Computed values

Ag solute at the Σ9(221)[1-10] STGB in bcc Mo, 1 solute atom per 0.89 nm²; PBEsol (remark: the same calculation in r2SCAN missed its lab check); segregation energy from a substitutional site in bulk Mo (negative if bound) (most stable site): -1.06 eV